{"compound": "CdZn2S3", "space_group": "I-4m2", "system": "indium dopant on a cadmium site (InCd), substituted fraction x = 1/5", "method": "PBE+D3", "energy of substitution [eV]": 1.08}